Task: estimate the DFT (PBE) result for Ni2AgGe [Fm-3m, cubic].
Answer: calculated band gap 0.00 eV

Task: estimate the revPBE result for B2 nickel monoaluminide [Pm-3m, cubic] ((001) biaxial strain, ε = +0.5%).
Answer: density of states within about 0.2 eV of the Fermi level 0.432 states/eV per atom and mean Fermi velocity 7.138 10⁵ m/s

Task: estimate the DFT-LDA result for ordered MoAs0.75P0.25 [C2, monoclinic].
Answer: density of states within about 0.2 eV of the Fermi level 0.657 states/eV per atom

Task: estimate the r2SCAN meta-GGA result for HfV2Nb2N5 [R3m, rhombohedral].
Answer: density of states within about 0.2 eV of the Fermi level 0.590 states/eV per atom

Q: What does WC give for CuCo3 [Cmmm] (on the lattice of IrCo3)?
A: The net moment is 1.30 μB/atom.

Task: estimate the DFT (PBEsol) result for A15 triniobium aluminide ((110) biaxial strain, ε = +0.5%).
Answer: volume 17.0 Å³/atom

Task: estimate the DFT (PBE) result for Cu2Ni3Sn2 [Cm, monoclinic] ((100) biaxial strain, ε = -1.2%).
Answer: volume 15.4 Å³/atom

Q: What does DFT (PBE) give for In3GaSb4 [Pmm2] (remark: without LO-TO splitting)?
A: The top optical phonon is 193 cm-1.

Q: What does SevenNet-0 (machine-learned potential) give for HfMoTi2O8 [Cmm2, orthorhombic] (remark: without LO-TO splitting)?
A: The top optical phonon is 732 cm-1.

Q: What does DFT (PBE) give for Co3NiSn2 [Amm2, orthorhombic]?
A: The density of states within about 0.2 eV of the Fermi level is 1.187 states/eV per atom, the spin polarisation near the Fermi level is -54.87 % and the largest spin moment on one atom is 0.989 μB.

Q: What does PBE+U give for PbV3O4F6 [Fm-3m, cubic]?
A: The volume is 10.3 Å³/atom.

Q: What does MACE-MPA-0 (machine-learned potential) give for a sheet of NbSe2 (+2.4% biaxial strain in its plane) (remark: without LO-TO splitting)?
A: The top optical phonon is 286 cm-1.